First-principles data

r²SCAN+rVV10 shifted to the HSE06 gap run on SrAu2SnSe4 [I222] finished: refractive index at 589 nm (along a) = 3.39, refractive index at 589 nm (along b) = 2.88, refractive index at 589 nm (along c) = 3.39
HSE06 run on Cu3PSe2S2 [Pmn2_1] finished: calculated least direct gap = 1.58 eV, calculated band gap with spin-orbit coupling = 1.57 eV
r²SCAN+rVV10 run on TlYMgCl6 [P-31c] finished: electron density of states mass = 6.1 m_e, effective density of conduction states at 300 K = 3.8e+20 per cm³, distance to the next conduction band = 0.00 eV, hole mass = 0.96 m_e, hole density of states mass = 0.93 m_e, effective density of valence states at 300 K = 2.3e+19 per cm³
r2SCAN run on plutonium tetraboride [P4/mbm] finished: plasma frequency = 0.84 eV, rms Fermi velocity = 1.06 ×10⁵ m/s, resistivity times mean free path = 81.9 ×10⁻¹⁶ Ω m², lowest plasma frequency = 0.57 eV, highest plasma frequency = 0.95 eV, resistivity times mean free path along best axis = 65.7 ×10⁻¹⁶ Ω m²
r2SCAN run on ordered Ba0.5Ca0.5Au [P6_3/mmc] finished: width of hyperbolic range = 0.00 eV, mean interband ε2 from 800 to 2500 nm = 27
r2SCAN run on Heusler UNi2In finished: volume = 17.1 Å³/atom
r2SCAN run on Y6Rh2C [P2_1/c] finished: elastic constant (C11) = 112 GPa, elastic constant (C12) = 50.9 GPa, elastic constant (C13) = 44.5 GPa, elastic constant (C22) = 101 GPa, elastic constant (C23) = 50.9 GPa, elastic constant (C33) = 83.4 GPa
r²SCAN+rVV10 run on Ba8BiP4 [F-43m] finished: field gradient Vzz (Bi) = 0.00 ×10²¹ V/m², field gradient Vzz (P) = -0.87 ×10²¹ V/m², field gradient's asymmetry (P) = 0.00
r²SCAN shifted to the HSE06 gap run on Li2Cu2HfS4 [C2/m] finished: calculated onset above band gap = 0.47 eV, onset of direct absorption at 10 per μm = 2.87 eV, direct absorption at 589 nm = 3.1 per μm, efficiency of an ideal solar cell 0.5 μm thick by direct absorption = 20.2 %
r²SCAN with spin–orbit coupling run on K3Y(AsO4)2 [P-3m1] finished: valence spin splitting = 0.00 meV, valence spin splitting coefficient α = 0.00 eV Å, conduction spin splitting = 0.00 meV, conduction spin splitting coefficient α = 0.00 eV Å
r²SCAN+rVV10 shifted to the HSE06 gap run on Sr(H2PO4)2 [P1] finished: onset of direct absorption at 1 per μm = 8.31 eV, calculated onset above band gap = 0.71 eV, onset of direct absorption at 10 per μm = 9.39 eV, direct absorption at 589 nm = 0.00 per μm, efficiency of an ideal solar cell 0.5 μm thick by direct absorption = 0.0 %
r2SCAN run on TiTa2Nb5 [I4/mmm] finished: states at the Fermi level per eV per atom of its element (Ti 3d) = 1.74, states at the Fermi level per eV per atom of its element (Ta 5d) = 1.20, states at the Fermi level per eV per atom of its element (Nb 4d) = 1.27
r2SCAN run on tristrontium uranate [P2_1/c] finished: elastic constant (C44) = 49.6 GPa, elastic constant (C55) = 43.4 GPa, elastic constant (C66) = 42.3 GPa, elastic constant (C15) = -2.3 GPa, elastic constant (C25) = -11.2 GPa, elastic constant (C35) = 14.0 GPa
r2SCAN run on Zr2Pd2CuAuIn2 [P-4m2] finished: plasma frequency = 4.25 eV, rms Fermi velocity = 5.71 ×10⁵ m/s, resistivity times mean free path = 16.3 ×10⁻¹⁶ Ω m², lowest plasma frequency = 4.09 eV, highest plasma frequency = 4.33 eV, resistivity times mean free path along best axis = 15.6 ×10⁻¹⁶ Ω m²
r²SCAN+U+rVV10 run on TlCa2MnCl8 [P2/m] finished: energy of formation = -1.95 eV/atom
r2SCAN run on Er3Pt4 [R-3] finished: reflectance (450 nm) = 49 %, reflectance (550 nm) = 56 %, reflectance (633 nm) = 55 %, reflectance (650 nm) = 56 %